Simulation summary

Crystal, System, Method, Remark, "Ru 3d5/2 binding energy (referenced to the Fermi level, calibrated to one measured line) [eV]", Ru 3d5/2 binding energy shift relative to the substrate peak [eV]
Ru(0001) with a quarter monolayer of atomic oxygen adsorbed at hcp hollows in a (2×2) arrangement, "surface Ru atom (bonded to 9 Ru, and to Ga of the adsorbate; 1.2 Å below the adsorbate-free surface's top heavy atom) beside reacted GaCl3 (split into ClGa (on Ru) and 2 × Cl (on Ru)), coverage 0.99 per nm²", RPBE ΔSCF on r2SCAN+rVV10 geometries, "its lab check passed, but had no case like this; other products may be lower", 279.44, -0.55